Computed values

According to r2SCAN+U, a Bi2CoMnO6(111) slab in C2/c (outermost layer O (out of Bi2O2), subsurface Bi2O (out of Bi2O2) and O, from the bulk band edges) has an ionization energy of 5.13 eV.
According to HSE06, a La2NiO3F2(131) slab in Cccm (outermost layer OF, subsurface F, from the bulk band edges) has an ionization energy of 5.92 eV.
According to r²SCAN, a Mg2Si2As3P(100) slab in C2 (outermost layer half a plane of As, subsurface MgSi, from the bulk band edges) has an ionization energy of 5.61 eV.
At the r2SCAN+rVV10 level, the (11-20) surface of Mg3In2Se6 in R3 (ending in In2Se3 over Mg2Se2, from the bulk band edges) shows an ionization energy of 6.15 eV.
At the HSE06 level, the (110) surface of Ni2Mn3O8 in C2/m (ending in O over O and Ni, from the bulk band edges) shows an ionization energy of 7.50 eV.
At the HSE06 level, an AgCuCdSiSe4(001) slab in I-4 (outermost layer Ag (out of AgCu), subsurface 2 Se, from the bulk band edges) shows an ionization energy of 5.30 eV.
According to r²SCAN, a CaSi2O5(011) slab in P-1 (outermost layer Si, subsurface O, from the bulk band edges) has an ionization energy of 6.93 eV.
At the r²SCAN level, the (10-14) surface of LiSbF6 in R-3 (ending in F over F, from the bulk band edges) shows an ionization energy of 11.20 eV.
According to r²SCAN, a palladium(II) selenate(11-1) slab in C2/c (outermost layer O (out of SeO2), subsurface SeO (out of SeO2) and O, from the bulk band edges) has an ionization energy of 7.17 eV.
According to r²SCAN, the (10-11) surface of HfNb3O6 in R-3 (ending in O over O and HfNb, from the bulk band edges) has an ionization energy of 4.34 eV.
According to r²SCAN, the (11-1) surface of K4B10O15(OH)4 in C2/c (ending in K over half a plane of K2H2 and O, from the bulk band edges) has an ionization energy of 5.80 eV.
According to HSE06, an Y2SiO4S(010) slab in Pbcm (outermost layer Y, subsurface 2 O, from the bulk band edges) has an ionization energy of 4.86 eV.
At the HSE06 level, a CsBeAsO4(010) slab in Pna21 (outermost layer O, subsurface Cs, O and Be, from the bulk band edges) shows an ionization energy of 6.77 eV.
At the HSE06 level, a Cu2CdGeSe2S2(001) slab in C2 (outermost layer half a plane of Cd, subsurface Se, from the bulk band edges) shows an ionization energy of 5.40 eV.
According to HSE06, the (010) facet of ivsite (Na3(HSO4)(SO4)) (outermost layer half a plane of Na, subsurface O, from the bulk band edges) has an ionization energy of 6.19 eV.
Measurements on Cu2O (Pn-3m) find an ionisation energy of 5.4 eV. According to r²SCAN, the (021) surface of Cu2O in Cmcm (ending in half a plane of Cu over Cu and O, from the bulk band edges) has an ionization energy of 4.88 eV.
According to r²SCAN, an Ag3Ga2AlSe6(103) slab in I-4 (outermost layer 3 Se, subsurface 3 Ga, from the bulk band edges) has an ionization energy of 5.82 eV.
According to r2SCAN+rVV10, an ordered GeTe0.75S0.25(010) slab in P2/c (outermost layer Te, subsurface Ge2S, from the bulk band edges) has an ionization energy of 4.64 eV.
At the r²SCAN level, a Ba2Ag2CoO2Se2(001) slab in I4/mmm (outermost layer half a plane of Se, subsurface 2 Ag, from the bulk band edges) shows an ionization energy of 6.11 eV.
According to HSE06, a BST 50/50(001) slab in P4/mmm (outermost layer BaO, subsurface TiO2, from the bulk band edges) has an ionization energy of 3.63 eV.
At the r2SCAN+rVV10 level, an Ag2In2Se3S(110) slab in C2 (outermost layer S, subsurface In, from the bulk band edges) shows an ionization energy of 5.85 eV.
According to r2SCAN+U+rVV10, a manganese disulfate(010) slab in C2/m (outermost layer 2 O, subsurface MnS2O4, from the bulk band edges) has an ionization energy of 8.88 eV.
At the HSE06 level, a bismuth octaborate(001) slab in P-1 (outermost layer O, subsurface BiB2O2, from the bulk band edges) shows an ionization energy of 5.74 eV.
According to r²SCAN, a Ba2Ag2NiO2Se2(103) slab in I4/mmm (outermost layer BaAg, subsurface OSe2, from the bulk band edges) has an ionization energy of 3.58 eV.